Simulation summary

Compound; Case; Method; Remark; Zero-field out-of-plane polarisation of the structure at the film centre, referenced to the cubic fluorite phase [μC cm⁻²]; Electric flux density at the center of the film [μC cm⁻²]; out-of-plane strain at the film center relative to bulk with the same in-plane lattice parameters [%]; Bulk ⟨Δz⟩ (mean out-of-plane polar cation–anion offset) [Å]
short-circuited TiN(111)/Hf₀.₅Zr₀.₅O₂(001)/TiN(111) capacitor with a polar Pca2_1 film and Ti-terminated electrodes; 8 cation planes thick, ordered alloy, rock-salt TiN strained to fit the film, abrupt single-domain model, polarization counted from cubic fluorite, with Zr in place of all the outermost cations at its top interface, polarized away from the top interface; r2SCAN+rVV10; "not checked against measurements; the film became distorted at an interface"; 49.0; 47.4; 0.2; 0.29
polar Pca2_1 ZrO₂(001) slab between the (110) faces of two molybdenum electrodes shorted together; 8 cation planes thick, bcc Mo strained to fit the film, abrupt single-domain model, polarization counted from cubic fluorite, with 1/2 O added and 1/2 H added for each outermost cation at its top interface, polarized away from the top interface; r2SCAN+rVV10; not checked against measurements; 55.2; 55.5; -0.1; 0.29